{"compound": "a 4-atom Re cluster on bare α-Al2O3(0001)", "system": "lowest flat-lying form", "method": "r2SCAN+rVV10", "remark": "the flat form isn't level", "shortest Re-Re distance within the cluster [Å]": 2.23, "shortest distance to a surface O atom [Å]": 2.14, "net Bader charge on the cluster [e]": 0.01, "net Hirshfeld spin moment on the cluster [μB]": 1.4, "adhesion energy against the free cluster frozen in this shape (positive if bound) [eV]": 6.91}
{"compound": "Re_6 on graphene", "system": "lowest in energy among the heaped or upright isomers", "method": "r2SCAN+rVV10", "shortest Re-Re distance within the cluster [Å]": 2.38, "shortest distance to a surface C atom [Å]": 2.30, "net Bader charge on the cluster [e]": 1.08, "net Hirshfeld spin moment on the cluster [μB]": 1.0, "adhesion energy against the free cluster frozen in this shape (positive if bound) [eV]": 2.73}